Calculated properties

| crystal | space group | method | bulk modulus [GPa] | observed |
|---|---|---|---|---|
| TiTaBe₂B₂ | P6₃/mmc, No. 194 | r2SCAN | 217 | - |
| VWN₂ | Pbcm, No. 57 | r2SCAN | 291 | - |
| ZnCN₂ | I4̄m2, No. 119 | r2SCAN+rVV10 | 94 | - |
| Zr₂Al₃C₄ | P6₃/mmc, No. 194 | PBE | 190 | Zr2Al3C4 (P63mc): bulk modulus 195 GPa (ceramic) |